DFT results

Calculations on an N dangling bond bonded to two Al and one Ga, close to the interface of Si3N4 on polar Al0.25Ga0.75N faces (0.8 Å into the Al0.25Ga0.75N from interface 2, the N face, (000-1), of Al0.25Ga0.75N against Si3N4, total charge 0, reaction: N• + H2 → N-H + H) with LC-ωPBE (remark: one path at one site in one model; the released atom ends up bonded, not free; not checked against measurements) yield an apparent activation energy relative to the separated neutral dangling bond and gas-phase H2 of 0.47 eV and a reaction energy at infinite separation of reactants and products of -0.41 eV. Calculations on a Si dangling bond (backed by three Si, a centre of the Pb family) near the interface of Si4O5N2 on (001) silicon (0.9 Å into the Si from interface 1, total charge 0, reaction: Si• + H2 → Si-H + H) with r2SCAN+rVV10 (remark: one path at one site in one model; the released atom ends up bonded, not free; the same calculation in HSE06 missed its lab check) yield an apparent activation energy relative to the separated neutral dangling bond and gas-phase H2 of 0.77 eV, a relative energy of the final state (zero: separated neutral dangling bond and H2 gas molecule) of 0.47 eV and a reaction energy at infinite separation of reactants and products of 1.44 eV.